Simulation summary

With transition-state theory on r²SCAN+rVV10 (no better than guessing on published processes), we obtain for the initial uptake of trichloro(cyclopentadienyl)hafnium after the inhibitor aniline (100 Pa; a full layer wherever it stays) on bare W(110) versus amorphous Si3N4 with 4.3 NH2 and 4.3 NH per nm² (precursor at 10 Pa) (remark: this method missed its lab check on sticking probabilities; first steps on ideal surfaces, not a film's selectivity; one patch of a glass that a learned potential made; the slab has a lower form; this approach missed its lab check on selectivity; uptake on W(110) may be too high) a log10[uptake rate on W(110) / uptake rate on Si3N4] at 150 °C of 0.8, a log10[uptake rate on W(110) / uptake rate on Si3N4] at 250 °C of 1.6 and a log10[uptake rate on W(110) / uptake rate on Si3N4] at 350 °C of 2.0.